orthorhombic SiS2 (Ibam); r²SCAN+rVV10 and r²SCAN; strongest infrared line 467 cm-1; strongest infrared line's intensity 904 km/mol; total infrared intensity 1144 km/mol; highest polar longitudinal frequency 605 cm-1
Er2Cu(SO4)2(TeO3)2 (P-1); DFT (r2SCAN); highest phonon frequency 1247 cm-1; highest longitudinal phonon frequency at gamma 1247 cm-1; mean phonon frequency 426 cm-1; Debye temperature of the mean phonon frequency 817 K; widest phonon gap 215 cm-1; zero point energy 79.2 meV/atom
Ba3(BO3)As (P63/mmc); DFT (r2SCAN); vibrational free energy (50 K) 58 meV/atom; vibrational free energy (100 K) 54 meV/atom; vibrational free energy (200 K) 35 meV/atom; vibrational free energy (298 K) 7 meV/atom; vibrational free energy (600 K) -115 meV/atom; vibrational free energy (1000 K) -332 meV/atom
CdBeTe2 (I-42d), holes; HSE06 + SOC; highest power factor over relaxation time (300 K) 5.9 ×10¹⁰ W/(m K² s); highest power factor over relaxation time (600 K) 17 ×10¹⁰ W/(m K² s); highest power factor over relaxation time (900 K) 32 ×10¹⁰ W/(m K² s)
C4H12F2Ga2N2O8P2 (P-1), hole transport; r²SCAN + SOC (remark: The holes are so heavy that they may hop rather than move in bands, which the calculation assumes); Seebeck coefficient at 300 K (doping 1e+18 per cm³) 761 μV/K; Seebeck coefficient at 300 K (doping 1e+19 per cm³) 563 μV/K; Seebeck coefficient at 300 K (doping 1e+20 per cm³) 364 μV/K; Seebeck coefficient at 300 K (doping 1e+21 per cm³) 164 μV/K
Ge3Te2Se (Pmmn), hole transport; HSE06 + SOC; Seebeck coefficient at 300 K (doping 1e+18 per cm³) 377 μV/K; Seebeck coefficient at 300 K (doping 1e+19 per cm³) 191 μV/K; Seebeck coefficient at 300 K (doping 1e+20 per cm³) 71 μV/K; Seebeck coefficient at 300 K (doping 1e+21 per cm³) 37 μV/K
Sr3Au2 (R-3); DFT (r2SCAN); rms displacement along one axis at 0 K (Sr) 0.049 Å; rms displacement along one axis at 0 K (Au) 0.044 Å
ordered Hf0.5Zr0.5RhSb (R3m); DFT (r2SCAN); vibrational free energy (50 K) 29 meV/atom; vibrational free energy (100 K) 26 meV/atom; vibrational free energy (200 K) 7 meV/atom; vibrational free energy (298 K) -23 meV/atom; vibrational free energy (600 K) -157 meV/atom; vibrational free energy (1000 K) -395 meV/atom